DFT (r2SCAN) gives CuAl2-type iron digermanide a mean on site force constant (Fe) of 164 N/m and a mean on site force constant (Ge) of 110 N/m.
DFT (r2SCAN) predicts that trigonal Li2BaMg(PO4)2 (space group #147) has a mean on site force constant (Li) of 67 N/m, a mean on site force constant (Ba) of 129 N/m, a mean on site force constant (Mg) of 145 N/m, a mean on site force constant (P) of 1021 N/m and a mean on site force constant (O) of 329 N/m.
DFT (r2SCAN) predicts that hexagonal Cs3B6H12S4Br (space group #186) has a mean on site force constant (Cs) of 22 N/m, a mean on site force constant (B) of 415 N/m, a mean on site force constant (H) of 147 N/m, a mean on site force constant (S) of 282 N/m and a mean on site force constant (Br) of 25 N/m.
DFT (r2SCAN) gives tetragonal BaGa4Sb2O12 (space group #87) a mean on site force constant (Ba) of 60 N/m, a mean on site force constant (Ga) of 285 N/m, a mean on site force constant (Sb) of 611 N/m and a mean on site force constant (O) of 241 N/m.
DFT (r2SCAN) gives Ba6HfO8 (space group Fm-3m) a mean on site force constant (Ba) of 92 N/m, a mean on site force constant (Hf) of 299 N/m and a mean on site force constant (O) of 96 N/m.
r2SCAN+U gives tetragonal Mg2VO4 (space group #141) a mean on site force constant (Mg) of 184 N/m, a mean on site force constant (V) of 458 N/m and a mean on site force constant (O) of 218 N/m.
r2SCAN+rVV10 gives monoclinic C3H5AgOS2 (space group #14) a mean on site force constant (Ag) of 54 N/m, a mean on site force constant (H) of 228 N/m, a mean on site force constant (C) of 716 N/m, a mean on site force constant (O) of 455 N/m and a mean on site force constant (S) of 211 N/m.
DFT (r2SCAN) predicts that hexagonal Sr2CuZn2P3 (space group #194) has a mean on site force constant (Sr) of 85 N/m, a mean on site force constant (Cu) of 84 N/m, a mean on site force constant (Zn) of 79 N/m and a mean on site force constant (P) of 125 N/m.
DFT (r2SCAN) gives G-La2Si2O7 (space group P21/c) a mean on site force constant (La) of 186 N/m, a mean on site force constant (Si) of 757 N/m and a mean on site force constant (O) of 284 N/m.
r2SCAN+U gives SrFe3(PO4)3 (space group Imma) a mean on site force constant (Sr) of 85 N/m, a mean on site force constant (Fe) of 201 N/m, a mean on site force constant (P) of 981 N/m and a mean on site force constant (O) of 332 N/m.
DFT (r2SCAN) predicts that monoclinic silver(I) tellurate (space group #12) has a mean on site force constant (Ag) of 86 N/m, a mean on site force constant (Te) of 599 N/m and a mean on site force constant (O) of 191 N/m.
DFT (r2SCAN) gives rhombohedral SrCaIn4O8 (space group #160) a mean on site force constant (Sr) of 192 N/m, a mean on site force constant (Ca) of 172 N/m, a mean on site force constant (In) of 240 N/m and a mean on site force constant (O) of 164 N/m.